Pr3Rh7Pd2 [No. 166], (10-14) surface plane | r2SCAN | E_surf 1.77 J m-2
CeSc2S4 [No. 63], (001) surface plane | r2SCAN | E_surf 0.78 J m-2
MnFeB3 [No. 63], (151) surface plane | r2SCAN | E_surf 2.10 J m-2
Sc6In2N [No. 225], (331) surface plane | r2SCAN | E_surf 1.43 J m-2
Bi4O7 [No. 2], (1-10) surface plane | r²SCAN+rVV10 | E_surf 0.79 J m-2
CaSn2Sb2 [Cmcm], (011) surface | r²SCAN+rVV10 | E_surf 0.50 J m-2
InSbTe4 [C2/m], (100) surface | r²SCAN+rVV10 | E_surf 0.21 J m-2
Pt2Au [No. 164], (01-11) surface plane | r2SCAN | E_surf 1.37 J m-2
cubic CaTiO3, (110) surface plane | r2SCAN | E_surf 0.91 J m-2
In3AlSb4 [P-43m], (310) surface | r²SCAN+rVV10 | E_surf 0.68 J m-2
MgMn2Sb2 [P-3m1], (10-10) surface | r2SCAN | E_surf 0.67 J m-2
Mg2HgCdSe4 [No. 121], (102) surface plane | r²SCAN+rVV10 | E_surf 0.51 J m-2